DFT results

Task: estimate the r2SCAN on r2SCAN+rVV10 geometries result for a surface O atom (bonded to Si, and to O of the adsorbate; 2.0 Å below the adsorbate-free surface's top heavy atom) beside adsorbed atomic O on amorphous SiO2 with 4.1 F atoms/nm² (at a coverage of 0.69/nm²) (remark: one small patch, and a learned potential made the glass; the surface is metastable, as it has a lower form; a bond of the surface opens; less sure, as electrons probably drifted into a level that the hole pulls down).
Answer: Bader charge of O (with the core hole, counting its charge) -0.45 e

Task: estimate the DFT (r2SCAN) result for Al on Ga's site next to Hf on Ga's site in β-Ga2O3 (C2/m) (charge +1, on the Ga site with 6 O at 1.94 to 2.07 Å).
Answer: Bader charge of O (one atom 1.2 Å from the defect's centre) -1.39 e, Bader charge of O (one atom 1.4 Å from the defect's centre) -1.40 e, Bader charge of O (mean over 2 atoms 2.4 Å from the defect's centre) -1.39 e, Bader charge of O (mean over 2 atoms 2.6 Å from the defect's centre) -1.31 e, Bader charge of Ga (one atom 2.8 Å from the defect's centre) 2.00 e and Bader charge of Ga (one atom 3.0 Å from the defect's centre) 1.92 e

Task: estimate the DFT (r2SCAN) result for a Sr_Hf-H_i pair in monoclinic HfO2 (charge -1, atom: O with 1 H at 0.97 Å, 2 Hf at 2.10 to 2.20 Å, 1 Sr at 2.35 Å and 1 O at 2.54 Å, 1.0 Å from the defect).
Answer: Bader charge of O (ground state) -1.34 e and change in the Bader charge of O (from the perfect crystal) -0.05 e

Q: What does DFT (r2SCAN) give for Si on La's site next to interstitial H in hexagonal La2O3 (P-3m1) (charge 0)?
A: The Bader charge of O (one atom 3.5 Å from the defect's centre) is -1.43 e, the Bader charge of O (mean over 2 atoms 3.6 Å from the defect's centre) is -1.40 e, the Bader charge of O (mean over 2 atoms 4.2 Å from the defect's centre) is -1.36 e, the Bader charge of La (one atom 4.8 Å from the defect's centre) is 2.08 e, the Bader charge of O (one atom 4.9 Å from the defect's centre) is -1.36 e and the Bader charge of O (one atom 5.5 Å from the defect's centre) is -1.40 e.

Task: estimate the DFT (r2SCAN) result for a Sr_Hf-H_i pair in ordered Hf0.5Zr0.5O2 (Pc) (polar orthorhombic phase, alternating Hf/Zr (001) layers, charge state -3).
Answer: Bader charge of O (one atom 2.0 Å from the defect's centre) -1.32 e, Bader charge of O (one atom 2.2 Å from the defect's centre) -1.31 e, Bader charge of O (mean over 2 atoms 2.5 Å from the defect's centre) -1.32 e, Bader charge of Hf (one atom 2.6 Å from the defect's centre) 2.59 e, Bader charge of Zr (one atom 2.6 Å from the defect's centre) 2.58 e and Bader charge of O (one atom 2.9 Å from the defect's centre) -1.33 e

Task: estimate the DFT (r2SCAN) result for a N_O-Sr_Zr pair in m-ZrO2 (+3 charge state, on the oxygen site with 3 zirconium neighbors between 2.05 and 2.16 Å).
Answer: Bader charge of O (one atom 1.6 Å from the defect's centre) -0.75 e, Bader charge of O (one atom 1.7 Å from the defect's centre) -0.73 e, Bader charge of Zr (one atom 2.7 Å from the defect's centre) 2.58 e, Bader charge of O (mean over 3 atoms 2.9 Å from the defect's centre) -1.32 e, Bader charge of O (one atom 3.0 Å from the defect's centre) -1.36 e and Bader charge of O (one atom 3.2 Å from the defect's centre) -1.33 e

Q: What does r2SCAN on r2SCAN+rVV10 geometries give for a surface O atom (bonded to H and Ti, and to C of the adsorbate; donating an H bond to O; 0.3 Å above the adsorbate-free surface's top heavy atom) beside intact adsorbed butanal on hydroxylated anatase TiO2(001), with 4.7 terminal OH per nm² (coverage 0.78 per nm²) (remark: the real surface's full reconstruction is left out; at best metastable, as a reacted form is lower; a bond of the surface opens)?
A: The Bader charge of O (ground state) is -1.22 e and the Bader charge of O (with the core hole, counting its charge) is -0.77 e.

Task: estimate the DFT (r2SCAN) result for B on Be's site next to a vacancy of Be in wurtzite BeO (P63mc) (charge -1, atom: O with 1 B at 1.42 Å and 2 Be at 1.62 Å, 1.4 Å from the defect).
Answer: Bader charge of O (ground state) -1.66 e and change in the Bader charge of O (from the perfect crystal) 0.06 e

Q: What does DFT (r2SCAN) give for an O atom (bonded to 3 Al at 1.87 to 1.93 Å and 1 Ti at 2.20 Å; bonded to the added Al; 2.1 Å into the amorphous Al2O3 from the electrode's outer plane) at Al on N's site (2.1 Å into the amorphous Al2O3 from the electrode's outer plane) in a stack of amorphous Al2O3 between TiN(001) electrodes with 5.2 more O per nm² (remark: one small model of the interface; the stack has a lower, rebuilt form; includes a wider rearrangement of the stack; atoms move off their sites)?
A: The Bader charge of O (ground state) is -1.68 e and the gain of electrons on the atom with a core hole (in the bands within about 1 eV of the Fermi level) is 0.00.

Task: estimate the r2SCAN on r2SCAN+rVV10 geometries result for a surface O atom (bonded to 2 Zn, and to Zn of the adsorbate; 0.3 Å above the adsorbate-free surface's top heavy atom) beside the adsorbed product of the step O-ZnEt* + OH → O-Zn(OH)* + Et (earlier: ZnEt2 binds at O-H and loses Et as C2H6) on hydroxylated wurtzite ZnO(0001), with 5.6 bridging OH per nm² (coverage 0.92 per nm²) (remark: the slab has an unscreened polarization field; the product may have lower forms).
Answer: Bader charge of O (ground state) -1.22 e and Bader charge of O (with the core hole, counting its charge) -0.77 e

Q: What does DFT (r2SCAN) give for an Al_Ge-F_O pair in hexagonal GeO2 (q = 0)?
A: The Bader charge of O (mean over 3 atoms 2.1 Å from the defect's centre) is -1.41 e, the Bader charge of Ge (one atom 2.6 Å from the defect's centre) is 2.54 e, the Bader charge of O (one atom 3.0 Å from the defect's centre) is -1.24 e, the Bader charge of O (one atom 3.1 Å from the defect's centre) is -1.25 e, the Bader charge of Ge (one atom 3.2 Å from the defect's centre) is 2.52 e and the Bader charge of O (one atom 3.4 Å from the defect's centre) is -1.27 e.

Q: What does DFT (r2SCAN) give for a Ti_Mg-H_i pair in periclase (MgO) (q = +1)?
A: The Bader charge of O (mean over 3 atoms 1.9 Å from the defect's centre) is -1.53 e, the Bader charge of Mg (mean over 3 atoms 2.3 Å from the defect's centre) is 1.67 e, the Bader charge of O (mean over 3 atoms 2.6 Å from the defect's centre) is -1.57 e, the Bader charge of O (one atom 2.8 Å from the defect's centre) is -1.63 e and the Bader charge of Mg (mean over 4 atoms 3.2 Å from the defect's centre) is 1.67 e.

Q: What does DFT (r2SCAN) give for a N_O-V_O pair in zircon (ZrSiO4) (q = +3)?
A: The Bader charge of O (one atom 3.1 Å from the defect's centre) is -1.49 e, the Bader charge of O (mean over 2 atoms 3.2 Å from the defect's centre) is -1.50 e, the Bader charge of O (one atom 3.3 Å from the defect's centre) is -1.48 e, the Bader charge of Si (one atom 3.5 Å from the defect's centre) is 3.18 e, the Bader charge of Si (one atom 3.6 Å from the defect's centre) is 3.17 e and the Bader charge of O (one atom 3.7 Å from the defect's centre) is -1.48 e.

Q: What does r2SCAN on r2SCAN+rVV10 geometries give for a surface O atom (bonded to H and Ta, and to Ta of the adsorbate; level with the adsorbate-free surface's top heavy atom) beside the adsorbed product of the step O-Ta(NMe2)4* + H2O → O-Ta(NMe2)3(OH)* + HNMe2 (earlier: Ta(NMe2)5 binds at O-H and loses NMe2 as HNMe2) on am-Ta2O5 with a surface OH concentration of 4.7 per nm² (at a coverage of 0.79/nm²) (remark: one small patch, and a learned potential made the glass; the surface is metastable, as it has a lower form; the product may have lower forms)?
A: The Bader charge of O (ground state) is -1.26 e and the Bader charge of O (with the core hole, counting its charge) is -0.97 e.

Task: estimate the DFT (r2SCAN) result for an Al_Y-Al_Y pair in cubic Y2O3 (Ia-3) (q = 0, sites: Y (6 O at 2.25–2.33 Å) and Y (6 O at 2.28 Å)).
Answer: Bader charge of O (one atom 2.8 Å from the defect's centre, the higher in value of 2 sorts there) -1.52 e, Bader charge of O (one atom 3.4 Å from the defect's centre) -1.43 e, Bader charge of O (one atom 3.6 Å from the defect's centre) -1.53 e, Bader charge of O (one atom 3.7 Å from the defect's centre) -1.54 e, Bader charge of O (one atom 3.8 Å from the defect's centre) -1.56 e and Bader charge of Y (mean over 2 atoms 4.3 Å from the defect's centre) 2.21 e

Task: estimate the DFT (r2SCAN) result for a K_Sn-V_O pair in α-SnO (P4/nmm) (charge +1, atom: O with 3 Sn at 2.13 to 2.18 Å and 1 K at 2.62 Å, 2.6 Å from the defect).
Answer: Bader charge of O (ground state) -1.31 e and change in the Bader charge of O (from the perfect crystal) 0.01 e

Task: estimate the r2SCAN on r2SCAN+rVV10 geometries result for a surface O atom (bonded to 3 Mo, and to Zr of the adsorbate; 0.2 Å above the adsorbate-free surface's top heavy atom; one of 2 alike) beside reacted Zr(NEtMe)4 (split into C9H24N3Zr (on Mo and O) and C3H8N (on Mo)) on Mo(110) with one threefold-site O atom per two top-layer Mo atoms (2×1 periodicity) (at a coverage of 0.55/nm²) (remark: other products may be lower).
Answer: Bader charge of O (ground state) -1.19 e, Bader charge of O (with the core hole, counting its charge) -0.80 e and range of the initial-state O 1s shifts over the like atoms (highest less lowest) 0.07 eV

Q: What does r2SCAN on r2SCAN+rVV10 geometries give for an O atom (bonded to 2 O) of intact adsorbed O3 on clean GaN(10-10) slab (at a coverage of 1.01/nm²) (remark: at best metastable, as a reacted form is lower)?
A: The Bader charge of O (ground state) is -0.08 e.

Q: What does DFT (r2SCAN) give for a C_O-Zr_Al pair in sapphire (Al2O3) (charge +1, atom: O with 3 Al at 1.81 to 2.11 Å and 1 Zr at 1.98 Å, 2.0 Å from the defect)?
A: The Bader charge of O (ground state) is -1.55 e and the change in the Bader charge of O (from the perfect crystal) is 0.12 e.

Q: What does r2SCAN on r2SCAN+rVV10 geometries give for an O atom (bonded to C, and to In of the surface) of intact adsorbed HCOOH on hydroxyl-terminated bixbyite In2O3(111) with 3.4 bridging OH groups per square nanometer (at a coverage of 0.56/nm²) (remark: at best metastable, as a reacted form is lower)?
A: The Bader charge of O (ground state) is -1.25 e, the Bader charge of O (with the core hole, counting its charge) is -0.73 e and the adsorbate's gain of Bader electrons with the core hole (which overstates the charge transfer) is 0.38.